First-principles data

| formula | system | theory | remark | solution energy (taking up rock-salt CaO and giving off rutile TiO2) [eV per Ca] |
|---|---|---|---|---|
| unsupported 6-cation-layer slab model of the rutile (P42/mnm) TiO₂ (110) surface | dopants in the second cation layer: 1 Ca for Ti and 1 O vacancy in a bare 2×1 cell of 38 Å² | one-shot HSE06 on r2SCAN+rVV10 orbitals and geometries | not checked against measurements; includes a move of the O vacancy to the surface | 1.286 |